orthorhombic nickel monosilicide (NiSi) (Pnma), migration of the Au interstitial, lattice parameters b < a < c; RPBE on r²SCAN geometries (remark: not checked against measurements); energy barrier for migration parallel to [010] 2.17 eV; in-plane migration barrier, (100) plane 2.30 eV; migration energy for three-dimensional diffusion 2.47 eV; E_sol of Au at the highest saddle point (μ_Au = E_bulk) 4.26 eV
NaCl-type tin arsenide, crystal structure from r2SCAN; GGA-PBEsol; ballistic conductance per unit area across the (001) plane 0.705 ×10¹⁵ S/m²; ballistic conductance per unit area across the (110) plane 0.808 ×10¹⁵ S/m²; ballistic conductance per unit area across the (111) plane 0.854 ×10¹⁵ S/m²
Co(CO)2 adsorbed on the Co (0001) facet; rev-vdW-DF2 (remark: this method missed its lab check); formation energy taking Co(s), CH4(g), H2O(g) and H2(g) as the reference states 2.86 eV
*Ti(NH3)F3 → *Ti(NH3)F2 + *F on the N/Ti-terminated TiN(100) facet; r²SCAN+rVV10//rev-vdW-DF2 (remark: this method puts whole depositions too far uphill); ΔE_rxn (species adsorbed separately) 0.63 eV
Si(100)-(2×1) with H-Si-Si-H surface dimers (one H per dimer atom), bis(ethylcyclopentadienyl)ruthenium adsorbed on a full inhibitor layer of butylphosphonic acid (bound by BuPO3H2 + H* → PC4H10O3* + H2; 5.1 per nm²), simulation cell cross-section 1.18 nm²; r²SCAN+rVV10; nearest-neighbor distance from the molecule's Ru to inhibitor H 3.18 Å; vertical distance of the precursor's Ru above the undisturbed layer's highest heavy atom 3.1 Å
B-niobium(V) oxide, H_O center, 8f Wyckoff site, 2 Nb neighbours, mean distance 1.94 Å; r2SCAN meta-GGA; unpaired electron number in the q = +1 state 0.0; unpaired electron number in the q = 0 state 1
gaseous Pd(O2CH)2⁺, doublet, cation of: bis(formato)palladium; ωB97X-D3(BJ); Pd(center)–O(ligand) distance 2.007 Å; smallest oxygen–palladium–oxygen angle 64 degrees; maximum bond angle θ(O-Pd-O) 180 degrees
gas-phase reaction HiPr-amd → CH3CH(CH3)NHC(CH3)NCHCH3 + CH3, HiPr-amd: N,N'-diisopropylacetamidine; optB88-vdW//PBE0-D3(BJ) (remark: not checked against measurements); enthalpy of reaction at 298 K 288.8 kJ/mol
reaction Mo((CH3)3CNH2)N* → MoN* + (CH3)3CNH2* on Mo/N-terminated β-Mo2N(001); RPBE//rev-vdW-DF2 (remark: this method puts whole depositions too far uphill); ΔE_rxn (species adsorbed separately) 0.66 eV
*H2O → *OH + *H on the Al/Co-terminated CoAl(110) facet; harmonic transition-state theory on rev-vdW-DF2 (remark: this method missed its lab check on barriers); base-10 logarithm of the forward reaction rate constant in s⁻¹ at 200 °C 9.1; base-10 logarithm of the forward reaction rate constant in s⁻¹ at 300 °C 9.6; base-10 logarithm of the forward reaction rate constant in s⁻¹ at 400 °C 10.0; log10(k_rev/s⁻¹) at 300 °C, per site at unit coverages -0.2; log10 of the probability of reaction per surface impingement from the gas at 300 °C -1.8
Ca- and W-codoped o-ZrO2 (Pca2₁), Ca at 6.25% and W at 6.25% of the cation sublattice, zero external stress, one Zr28Ca2W2O64 SQS supercell, one domain, index 1 for the long axis and 3 for the polar axis, pointing along P relative to fluorite; r2SCAN meta-GGA (remark: not checked against measurements); stiffness tensor element c11 295 GPa; stiffness tensor element c22 355 GPa; stiffness tensor element c33 354 GPa; stiffness tensor element c23 115 GPa; stiffness tensor element c13 84 GPa; stiffness tensor element c12 109 GPa
neutral Ti atom interacting with a neutral Cd atom in vacuum, lowest electronic state found, relative to the separated-atom limit; scalar-relativistic MP2 (remark: not checked against measurements); energy relative to the separated atoms at R = 0.7 Å 574.4 eV; energy relative to the separated atoms at R = 0.8 Å 341.7 eV; energy relative to the separated atoms at R = 0.9 Å 213.5 eV; energy relative to the separated atoms at R = 1 Å 138.2 eV; energy relative to the separated atoms at R = 1.1 Å 91.31 eV; energy relative to the separated atoms at R = 1.2 Å 61.18 eV